Computed values

crystal; symmetry; method; remark; bulk/shear modulus ratio; longitudinal elastic wave velocity (v_l) [km s⁻¹]; transverse sound velocity [km s⁻¹]; average speed of sound [km s⁻¹]; Debye temperature θ_D [K]; κ_L,min [W/m·K]
C5H9NS2; P-1; r2SCAN+rVV10; -; 2.11; 3.58; 1.93; 2.15; 296; 0.88
Y2Ni3RhGa4; #115; r²SCAN; metallic, and in good metals electrons carry most of the heat; 3.24; 4.89; 2.29; 2.58; 302; 0.82
ScZr12In3; #123; r²SCAN; metallic, and in good metals electrons carry most of the heat; 1.95; 4.83; 2.66; 2.97; 312; 0.71
Ho2Mn12P7; #174; r²SCAN; metallic, and in good metals electrons carry most of the heat; 1.13; 5.33; 3.40; 3.73; 461; 1.2
Na2MgSiO4; #33; r²SCAN; -; 2.25; 6.86; 3.62; 4.05; 518; 1.4
Ca2NiIrZn; #44; r²SCAN; metallic, and in good metals electrons carry most of the heat; 2.24; 4.35; 2.30; 2.57; 285; 0.69
Pt6ZnSb; #225; r²SCAN; metallic, and in good metals electrons carry most of the heat; 3.74; 4.11; 1.83; 2.06; 245; 0.69
CuAl; #187; r²SCAN; metallic, and in good metals electrons carry most of the heat; 2.06; 6.06; 3.29; 3.67; 461; 1.3